Simulation summary

gas-phase dissociative electron attachment e⁻ + MgCl(NHMe) → MgCl⁻ + NHMe / r²SCAN-D4//ωB97X-D3(BJ) (remark: not checked against measurements) / thermodynamic threshold (T = 0 K): 1.46 eV
a 3-layer stack of MoS2 in AbA CaC AcA stacking, sites lettered from the bottom, anions in capitals / DFT (LDA) (remark: not checked against measurements) / Ev vs. top-surface vacuum level: -5.480 eV / conduction-band minimum (CBM) measured from the upper-surface vacuum level: -4.539 eV
gas-phase reaction Si(NHMe)(NMe2)3 → Si(NMe2)3 + NHMe / PBE0-D3(BJ) (remark: not checked against measurements) / bond dissociation energy at 298 K (as an enthalpy): 414.7 kJ mol⁻¹ / entropy of reaction, ΔS_rxn (T = 298 K, P = 1 bar): 201 J/(mol K)
Ru(EtCp)(dmpd) adsorbed on Ru(0001), dmpd: 2,4-dimethylpentadienyl / rev-vdW-DF2 (remark: an adsorbed state has a lower form, perhaps behind a barrier) / shortest interfacial C–Ru bond, adsorbate C to surface Ru: 2.49 Å / maximum Ru–C bond distance in the adsorbate: 2.25 Å / longest carbon-carbon bond length in the adsorbate: 1.53 Å
Ti(NMe2)4 adsorbed on hydroxylated anatase TiO2(001), with 4.7 terminal OH per nm², 0.78 intact molecules per nm² / rev-vdW-DF2//r²SCAN+rVV10 (remark: not checked against measurements; the real surface's reconstruction is left out; at best metastable, as a reacted form is lower in r2SCAN+rVV10) / E_slab+ads − E_slab − E_ads,free: -0.87 eV
free-standing (100) slab of polar orthorhombic (Pca21) HfO2 with 6 cation layers, polar axis c, 1×2 cell, bare, doped with 2 N for O and 1 O vacancy per 51 Å² cell, dopants in the middle layers / one-shot HSE06 on r²SCAN+rVV10 orbitals and geometries (remark: not checked against measurements; the doped film is only metastable; the k-mesh can miss a band edge) / ionization energy of the surface with the higher vacuum level: 7.95 eV / E_vac − E_VBM at the surface with the lower E_vac: 7.78 eV / electron affinity (E_vac − EC), higher-E_vac face: 3.18 eV / electron affinity of the surface with the lower vacuum level: 3.01 eV / theoretical energy band gap (counting any surface states): 4.77 eV
amorphous Al2O3 film surface with an areal OH density of 7.2/nm², reaction [C5H7O2]* + Mo(C6H6)2 → [C5H7O2]Mo(C6H6)* + C6H6 at a full inhibitor layer of acetylacetone (enol) (bound by Hacac + OH* → C5H7O2* + H2O; 3.6 per nm²), less one molecule per cell,, at a gas pressure of 10 Pa, in a 1.11 nm² simulation cell / transition-state theory on optB88-vdW//r²SCAN+rVV10 (remark: not checked against measurements; one patch of a glass that a learned potential made; the slab has a lower form; with estimated vibrations) / Ea for desorption of the gaseous product (Arrhenius, 250 °C): 0.48 eV / log10 of the first-order rate constant for desorption of the gaseous product in s⁻¹ at 250 °C: 10.8
polar orthorhombic (Pca21) ZrO2 with Y on 12.5% of the cation sites and F on 6.25% of the anion sites, σ = 0, Zr28Y4O60F4 SQS (one configuration), homogeneous P reversal through Pbcm, O anions traversing the metal planes / HSE06 on r²SCAN+rVV10 geometries (remark: not checked against measurements) / polarization switching barrier: 155.7 meV per formula unit
w-ZnO:Sr with Sr at 25% of cation sites, zero stress, one Zn36Sr12O48 special quasirandom structure (SQS) / DFT-HSE06 (remark: not checked against measurements) / ε11^S (static, ⊥ c): 8.94 / ε∥(0) for E ∥ c at fixed strain: 10.62
clean (111) surface of copper, inhibitor layer of acetylacetone (enol) (bound by Hacac → C5H7O2* + ½ H2), simulation cell cross-section 1.48 nm² / optB88-vdW//r²SCAN+rVV10 (remark: r2SCAN+rVV10 missed its lab check on layers' densities and losses) / reaction energy per newly adsorbed molecule as the surface density rises from 0 to 0.7 molecules/nm²: -0.40 eV / reaction energy per newly adsorbed molecule as the surface density rises from 0.7 to 1.3 molecules/nm²: -0.62 eV / reaction energy per newly adsorbed molecule as the surface density rises from 1.3 to 2 molecules/nm²: -0.48 eV / reaction energy per newly adsorbed molecule as the surface density rises from 2 to 2.7 molecules/nm²: -0.51 eV / reaction energy per newly adsorbed molecule as the surface density rises from 2.7 to 3.4 molecules/nm²: 0.05 eV
quartz (SiO2) in P3221, No. 154, Cu dopant on a Si site (Cu_Si), charge 0, spin 3/2, about C2 symmetry, nucleus: Cu with 4 O at 1.78 to 1.79 Å, part of the defect and with the most spin / DFT-HSE06 / net spin within the atom's Voronoi cell: 1.168 electrons / s-orbital spin population in the atom's PAW sphere: -0.018 electrons / atomic p spin population ρp (PAW sphere): 0.036 electrons / d-orbital spin population in the atom's PAW sphere: 1.127 electrons
thermal ALD of TaSi2 on Si-terminated TaSi2(10-12) from TaCl5, then SiH4, then H2, doses: 10 Pa for 2 s then 100 Pa for 10 s then 100 Pa for 10 s, with 5 s purges / a mean-field microkinetic model on rev-vdW-DF2 (worse than guessing on published processes) (remark: this model missed its lab check; some by-products' volatility is assumed; saturation is unsure, as dense layers rebuild the surface; no growth of TaSi2; that may be false, as this functional puts deposition too far uphill) / net Si deposition per ALD cycle at 100 °C: 0.00 atoms/nm² / net Ta deposition per ALD cycle at 100 °C: 0.00 atoms/nm² / net Si deposition per ALD cycle at 200 °C: 0.00 atoms/nm² / net Ta deposition per ALD cycle at 200 °C: 0.00 atoms/nm²
8-formula-unit SrZrO3 perovskite supercell with 6 Ca substituted for Sr, single SQS, zero stress, space group P21/m, pseudocubic axes a ≤ b ≤ c / DFT (LDA) (remark: the same calculation in PBEsol on the r2SCAN+rVV10 structure missed its lab check) / ε∞ along a: 4.63 / ε∞ (E ∥ b): 4.69 / ε∞ (E ∥ c): 4.73
the gas-phase reaction HfCpCl3 + Si(NH2)(OSiH3)3 → Hf(NH2)CpCl2 + SiCl(OSiH3)3, second reactant: a molecular model of an amino group on oxide; surface modeled: silicon oxynitride / PBE0-D3(BJ)//ωB97X-D3(BJ) (remark: not checked against measurements) / ΔrH(298 K): 55.2 kJ mol⁻¹
the reaction SiFI* → SiF* + I* on Si-terminated hexagonal MoSi2(10-11) / harmonic transition-state theory on r²SCAN+rVV10//rev-vdW-DF2 (remark: the same calculation in rev-vdW-DF2 missed its lab check on barriers; the surface itself rearranges) / log10 of the forward rate coefficient in s⁻¹ at 200 °C: 9.1 / log10 of the forward rate coefficient in s⁻¹ at 300 °C: 9.7 / log10 of the forward rate coefficient in s⁻¹ at 400 °C: 10.1 / log10(k_rev/s⁻¹) at 300 °C, per site at unit coverages: 4.2
a-InGaZnO4 at a low density of 5.53 g/cm³, O atom (bonded to 2 Ga and 1 Zn; 3.41 Å from the defect) at an O vacancy holding one H (charge -1; as H on metal; the missing O was bonded to 1 In, 2 Ga and 1 Zn; nearest metals Ga at 1.8 Å, In at 2.5 Å, Ga at 2.5 Å, Zn at 2.7 Å and Zn at 2.9 Å) / LAK on r²SCAN geometries (remark: such values missed their lab check; a learned potential made the glass; it may ionize in a larger cell; metals trap two of the electrons, and in HSE06 such forms are almost never as stable as charge +1; includes a lasting rearrangement of the glass) / ¹⁷O C_Q: 4.69 MHz
2×1-reconstructed Si(100) with both atoms of each dimer terminated by one H apiece, reaction Ru(chd)(CO)3 → Ru(chd)(CO)2* + CO (Ru(chd)(CO)3 = tricarbonyl(1,3-cyclohexadiene)ruthenium), simulation cell cross-section 1.18 nm² / optB88-vdW//r²SCAN+rVV10 (remark: not checked against measurements) / reaction energy from the separated reactants to the adsorbed products: 0.18 eV / reaction energy including product desorption, relative to the separated reactants: 0.38 eV / desorption energy of the gaseous by-product: 0.20 eV
Mo–Tc pair (neutral atoms, isolated), classical trajectories on the repulsive branch of the lowest potential curve found, at the stated c.m. energy / scalar-relativistic CCSD(T) (remark: not checked against measurements; less sure, as one determinant describes the pair poorly) / momentum transfer cross-section σmt at a collision energy of 100 eV: 4.34 Å² / momentum transfer cross-section σmt at a collision energy of 300 eV: 2.96 Å² / momentum transfer cross-section σmt at a collision energy of 1000 eV: 1.75 Å² / momentum transfer cross-section σmt at a collision energy of 3000 eV: 0.931 Å²
the reaction Si3H8* → SiH3SiH2SiH2* + H* on Si-terminated NiSi2(111) / rev-vdW-DF2 / TS Si···H distance (bond cleavage): 1.70 Å / ν_imag of the transition state (magnitude, slab frozen): 387 cm⁻¹ / total net Bader charge of the adsorbed species in the TS geometry: -0.22 e / zero-point energy correction to the forward activation energy: -0.07 eV
a 2-atom Mo cluster on bare bixbyite In2O3(111), lowest form found, including any reaction with the surface / r²SCAN+rVV10 (remark: this method missed its lab check; it reacts with the surface, and a lower structure may well be missing) / energy gain per atom on clustering of isolated adatoms (positive if clustering is favourable): 0.32 eV / formation energy per atom relative to the bulk metal: 1.43 eV / binding energy per atom relative to free atoms (positive = bound): 4.56 eV
4H-SiC, B–H defect pair (B_Si–H_i), 4H polytype, charge -1, spin 1/2, on the hexagonal site of Si, about C3v symmetry, nucleus: C with 4 Si at 1.88 to 1.89 Å, 3.55 Å from the atom with the most spin, mean of 3 alike / PBEsol on HSE06 geometries / carbon-13 contact hyperfine coupling: 23.4 MHz / anisotropic ¹³C HFC A_aniso (A∥ = A_iso + 2A_aniso): 0.18 MHz / net spin within the atom's Voronoi cell: 0.004 electrons
gas-phase ion-pair formation e⁻ + SiHEt3 → SiHEt2⁺ + C2H5⁻ + e⁻ / ωB97M-V//ωB97X-D3(BJ) (remark: not checked against measurements) / thermodynamic threshold (T = 0 K): 10.37 eV
cubic W in Pm-3n, No. 223, F bound to a monovacancy, most stable of the nonequivalent W vacancy sites, F neighboring 3 W / DFT-r2SCAN / shortest F-W interatomic distance: 2.10 Å / off-center displacement of F from the vacancy at the nearest ideal W site: 1.00 Å
amorphous indium gallium zinc oxide (In:Ga:Zn = 4:2:3 in atomic ratio) with interstitial oxygen, charge -2, as an oxide ion, with O bonded to Zn at 1.89 Å, In at 2.10 Å, In at 2.13 Å / DFT-r2SCAN (remark: a learned potential made the glass) / wavenumber of the highest harmonic normal mode of the defect in a frozen host: 574 cm⁻¹ / Bader charge on that O atom: -1.25 e
zinc-blende BAs, Ni interstitial defect (Ni_i), charge state 0, 1×10²⁰ defects per cm³ / HSE06 (partly with r²SCAN force constants) + T-matrix and Boltzmann transport (remark: the same calculation in r2SCAN missed its lab check) / ⟨τph-def⁻¹⟩ at 1.5 THz: 2.1 ns⁻¹ / ⟨τph-def⁻¹⟩ at 2 THz: 280 ns⁻¹ / ⟨τph-def⁻¹⟩ at 3 THz: 15 ns⁻¹ / ⟨τph-def⁻¹⟩ at 4 THz: 16 ns⁻¹ / ⟨τph-def⁻¹⟩ at 6 THz: 28 ns⁻¹ / ⟨τph-def⁻¹⟩ at 8 THz: 24 ns⁻¹
bare TiN(100) surface, TiCl4 adsorbed on a full inhibitor layer of aniline (bound by aniline → C6H6N* + ½ H2; 4.5 per nm²), simulation cell cross-section 1.78 nm² / transition-state theory on optB88-vdW//r²SCAN+rVV10 (remark: not checked against measurements; its electronic state is in doubt; the adsorbed precursor has a lower state, perhaps behind a barrier; with estimated vibrations) / log10 of the first-order rate constant for molecular desorption in s⁻¹ at 150 °C: 11.2 / log10 of the first-order rate constant for molecular desorption in s⁻¹ at 250 °C: 12.2 / log10 of the first-order rate constant for molecular desorption in s⁻¹ at 350 °C: 12.8
wurtzite Al0.75Sc0.25N with Zn on 2.08% of the cation sites and Si on 2.08% of the cation sites, stress-free, one quasi-random Al34Sc12SiZnN48 cell / DFT-r2SCAN (remark: the same calculation in r2SCAN+rVV10 missed its lab check) / thickness coupling coefficient kt²: 13.6 %
HfI4 adsorbed on Si0.5Ge0.5(100)-(2×1), with one H on each dimer atom, coverage 0.82 per nm², intact / rev-vdW-DF2//r²SCAN+rVV10 (remark: not checked against measurements; one random arrangement of the alloy) / E_slab+ads − E_slab − E_ads,free: -0.49 eV
gas-phase reaction [Mg(SH)2]2 → 2 Mg(SH)2 / ωB97M-V//PBE0-D3(BJ) (remark: not checked against measurements) / Δ_dissH(298 K): 176.4 kJ mol⁻¹ / Gibbs free energy of reaction at 298 K and 1 bar: 123 kJ mol⁻¹ / Gibbs free energy of reaction at 500 K and 1 bar: 86 kJ mol⁻¹ / Gibbs free energy of reaction at 700 K and 1 bar: 51 kJ mol⁻¹
F at the Σ5 (310)[001] symmetric tilt grain boundary in fcc Ir, substituting for Ir, 4.28 solute atoms per nm² / DFT-r2SCAN (remark: the solute changed the boundary's structure) / nearest-neighbor F-Ir distance (shortest): 2.11 Å / F solute Bader net charge: -0.63 e / change in grain boundary normal expansion with respect to the clean boundary: 0.04 Å
a-In–Ga–Zn–O with cation ratio In:Ga:Zn = 2:2:1, O atom (bonded to 1 In and 2 Zn; 3.29 Å from the defect) at interstitial H (charge -1; as H on metal; nearest metals Zn at 1.6 Å, In at 2.1 Å, Ga at 2.7 Å, In at 2.8 Å and In at 3.3 Å) / DFT-r2SCAN (remark: not checked against measurements; a learned potential made the glass; usually not the lowest form at this charge; includes a lasting rearrangement of the glass; without the cell's charged background, about 0.2 eV higher per unit of positive charge; with the core hole its sign may differ) / initial-state ΔBE(O 1s) vs. the O mean in the defect-free film: -0.84 eV / change in the atom's initial-state O 1s binding energy on introducing the defect: 0.18 eV
SiH3N(C(CH3)(NCH(CH3)2))(CH(CH3)2) adsorbed on Ni-terminated δ-Ni2Si(100) (axes b < a < c) / rev-vdW-DF2 (remark: this method missed its lab check on binding energies) / adsorption Gibbs free energy ΔG_ads(T, p) at T = 200 °C and p = 10 Pa, harmonic approximation: -1.23 eV / adsorption Gibbs free energy ΔG_ads(T, p) at T = 300 °C and p = 10 Pa, harmonic approximation: -0.90 eV / adsorption Gibbs free energy ΔG_ads(T, p) at T = 400 °C and p = 10 Pa, harmonic approximation: -0.58 eV